First-principles data

amorphous In-Ga-Zn oxide (In:Ga:Zn = 1:3:6), Zn atom (bonded to 4 O at 1.90 to 2.07 Å), defect-free, quenched sample 6 by r2SCAN with semicore states (remark: such values missed their lab check; a learned potential made the glass) => ⁶⁷Zn quadrupole coupling constant (C_Q) -23.6 MHz
a-InGaZnO (In:Ga:Zn = 1:2:1), Zn atom (neighbours O at 1.94, 2.03 and 2.05 Å; H at 1.64 Å; nearest metal Ga at 3.15 Å; 1.64 Å from the defect) at interstitial H (charge -1; as H on metal; nearest metals Zn at 1.6 Å, Ga at 1.9 Å, Ga at 3.0 Å, Ga at 3.1 Å and Ga at 3.2 Å) by r²SCAN (remark: such values missed their lab check; a learned potential made the glass; usually not the lowest form at this charge) => ⁶⁷Zn quadrupole coupling constant (C_Q) 11.0 MHz, asymmetry η_Q of the quadrupole coupling tensor 0.38
amorphous Ga-Zn oxide (Ga:Zn = 1:5), Zn atom (bonded to 4 O and 1 H; to 4 O without the defect; 1.78 Å from the defect) at interstitial H (charge -1; as H on metal; nearest metals Zn at 1.8 Å, Zn at 1.8 Å, Zn at 2.6 Å, Zn at 2.8 Å and Zn at 2.8 Å) by HSE06 on r2SCAN geometries (remark: such values missed their lab check; a learned potential made the glass; usually not the lowest form at this charge) => ⁶⁷Zn quadrupole coupling constant (C_Q) 18.2 MHz
a-InGaZnO (In:Ga:Zn = 2:1:3), Zn atom (bonded to 4 O; 2.78 Å from the defect) at an O vacancy holding two H (charge +2; as one H on metal and a hydroxyl; the missing O was bonded to 3 In and 1 Zn; nearest metals In at 2.1 Å, In at 2.1 Å, Zn at 2.5 Å, In at 2.6 Å and Zn at 3.2 Å) by LAK on r2SCAN geometries (remark: such values missed their lab check; a learned potential made the glass) => ⁶⁷Zn quadrupole coupling constant (C_Q) -21.1 MHz